Simulation summary

Task: estimate the scalar-relativistic r²SCAN result for an isolated pair of neutral Sc and Ga atoms (lowest electronic state found, the interaction energy over the bare nuclei's repulsion) (remark: not checked against measurements).
Answer: interatomic screening function at 1.8 Å separation 0.000555, interatomic screening function at 2 Å separation 0.000110, interatomic screening function at 2.2 Å separation -0.000180 and interatomic screening function at 2.4 Å separation -0.000342